* ordered Hg0.5Mg0.5Se (space group Pmc2_1, No. 26), +2.4% isotropic strain within the (001) plane: DFT-HSE06 longest distance from Hg to its first shell of neighbours 2.700 Å, strain normal to the (001) plane -1.963 %
* Sn3Si2Ge (space group Imm2, No. 44), -1.5% isotropic strain within the (001) plane: DFT-r2SCAN energy relative to the unstrained cell 4.315 meV/atom, mean in-plane stress, positive in tension -1.706 GPa
* Rb2Li2ThO4 (space group C2/m), +2.25% biaxial strain in the (010) plane: DSH calculated band gap 6.61 eV
* Al4Te3SeAt4 (space group P1): TASK calculated smallest direct gap 2.519 eV
* Ca-Pt-Ga compound CaPtGa6 (space group P4/mmm, No. 123): DFT-r2SCAN volume 18.8 Å³ per atom
* VInSbF6 (space group P3), +2% biaxial strain in the (0001) plane: rVV10 (remark: without LO-TO splitting) top optical phonon 391 cm⁻¹
* PtS2Cl2 (space group C2/m, No. 12), +0.8% [010] uniaxial strain: vdW-DF-cx volume 20.5 Å³ per atom
* La7GaO12 (space group P1): DFT-PBEsol (remark: doubtful) hole mass (harmonic mean over directions) 5.286 m_e
* Ti-Ag-Al compound TiAgAl3 (space group P3m1, No. 156): DFT-HSE06 bulk modulus 92 GPa
* Os6AlSi (osmium aluminum silicide) (space group P4/mmm, No. 123): DFT-PBEsol volume 13.8 Å³ per atom
* Ti-Mo compound Ti3Mo5 (space group C2, No. 5): DFT-PBEsol lowest optical phonon at the zone centre (negative if imaginary) 168.4 cm⁻¹, electron-phonon coupling constant λ 0.446, electrons' mean free path at 300 K 5.667 nm
* Ti-Mg compound Ti3Mg5 (space group Pmmm, No. 47): LDA+SOC net moment 0.06 μB per atom